{"compound": "α-alumina", "system": "C-F pair (C_Al–F_O), charge 0, C1 symmetry", "method": "HSE06 at r2SCAN's lattice", "⟨d(C–O)⟩ over 3 O neighbors of the defect C [Å]": 1.484, "⟨d(F–Al)⟩ over 2 Al neighbors of the defect F [Å]": 1.860}
{"compound": "alpha-quartz SiO2", "space_group": "P3221", "system": "C on Si's site next to Zr on Si's site, charge 0, C1 symmetry", "method": "r²SCAN", "remark": "the structure may be metastable in r2SCAN", "⟨d(C–O)⟩ over 3 O neighbors of the defect C [Å]": 1.379, "net spin magnetic moment [μ_B]": 0}